r²SCAN shifted to the HSE06 gap run on Au3Sc3Sb4 (space group I-43d) finished: n(0) = 5.05, clamped-ion dielectric permittivity ε(∞) = 25.5, optical constant n at 589 nm = 5.60, photon energy hν at the 1 per micron onset of direct absorption = 1.14 eV, theoretical excess of the optical onset over the energy gap = 0.32 eV, photon energy hν at the 10 per micron onset of direct absorption = 1.36 eV
r2SCAN run on Mn2CoSe4 (space group C2/m) finished: d(log moment)/d(log volume) = 0.49, B = 72.9 GPa
r2SCAN run on Mg2Ca4Ba (space group Cmmm) finished: resistivity–mean free path product along the worst axis = 20.1 ×10⁻¹⁶ Ω m², transport spin polarization Pt = 15 %
r²SCAN+U run on MoV2HfO6 (space group R3) finished: m* of holes parallel to the (001) plane = 18 m_e
r²SCAN+rVV10 shifted to the HSE06 gap run on TeSe2 (space group C2) finished: theoretical excess of the optical onset over the energy gap = 0.09 eV, photon energy hν at the 10 per micron onset of direct absorption = 1.71 eV, α_direct at λ = 589 nm = 28 per μm, ideal solar cell efficiency for a 0.5 μm thick absorber with direct absorption only = 29.5 %
r2SCAN run on TiScGe4 (space group Amm2) finished: mean atoms-in-molecules (AIM) basin volume for Sc = 11.1 Å^3, mean atoms-in-molecules (AIM) basin volume for Ti = 10.9 Å^3, mean atoms-in-molecules (AIM) basin volume for Ge = 20.3 Å^3
r²SCAN+U run on Ti4O7 (space group C2/m) finished: hole effective mass along a direction 10° from [101] = 3.3 m_e, b-axis hole mass mh,b = 12 m_e, hole effective mass along a direction 2° from [10−1] = 32 m_e
r2SCAN run on NbWCrMn (space group F-43m) finished: mean atomic volume = 14 Å3/atom
r²SCAN+rVV10 shifted to the HSE06 gap run on AgKClF (space group P6_3mc) finished: n(0) = 1.67, clamped-ion dielectric permittivity ε(∞) = 2.80, optical constant n at 589 nm = 1.70, Δn (long-wavelength limit) = 0.090, Δn at 589 nm = 0.102, constringence = 30
HSE06 run on spinel Al2HgSe4 finished: theoretical bandgap energy = 1.4 eV
r2SCAN run on Fe6CoIr (space group P4/mmm), 193Ir Mössbauer spectrum finished: isomer shift (IS) at the Ir site relative to Ir metal = 0.89 mm/s
r2SCAN run on CuRu2Y4 (space group R-3m) finished: Fermi-level density of states = 0.47 per eV per atom